First-principles data

Crystal, Symmetry, Functional, Result
In2Sn5Bi2, C2/m, r²SCAN+rVV10, interband ε2 (0.5 eV) 221; interband ε2 (0.75 eV) 127; interband ε2 (1 eV) 78; interband ε2 (1.25 eV) 49; interband ε2 (1.5 eV) 38; interband ε2 (2 eV) 31
GdRuO4, P-1, r²SCAN, nearest neighbours (Ru–O) 1.87 Å; nearest neighbours (Gd–O) 2.23 Å
Ba2TiVS6, P-3m1, r²SCAN, electron density of states mass 3.7 m_e; effective density of conduction states at 300 K 1.8e+20 per cm³; distance to the next conduction band of its spin 0.09 eV; hole mass 1.2 m_e; hole density of states mass 2.3 m_e; effective density of valence states at 300 K 8.6e+19 per cm³
aluminogermanate sodalite Na4Al3Ge3O12Br, -, r²SCAN, bulk modulus 57 GPa
Ba8P3NI4, R-3m, r²SCAN+rVV10, "electrons per atom (filled shells, I 5p) 5.7; band centre from the valence band top (filled shells, I 5p) -3.51 eV"
BaNiRhCu, R3m, r²SCAN, shear modulus 28.2 GPa; Young's modulus 75.4 GPa; Poisson ratio 0.34; density 7.19 g/cm³; hydrostatic bulk modulus 74.2 GPa; universal anisotropy index 6.3
C4H9Li2MoNO9, C2/m, r²SCAN+U+rVV10, field gradient Vzz (Mo) 11.7 ×10²¹ V/m²; field gradient's asymmetry (Mo) 0.12; quadrupole coupling size (Mo) 6.23 MHz; highest NQR line (Mo) 1.86 MHz; field gradient Vzz (N) -7.06 ×10²¹ V/m²; field gradient's asymmetry (N) 0.43
Cs2CaVCl6, Fm-3m, r²SCAN+U+rVV10, nearest neighbours (V–Cl) 2.50 Å; nearest neighbours (Ca–Cl) 2.69 Å; nearest neighbours (Cs–Cl) 3.67 Å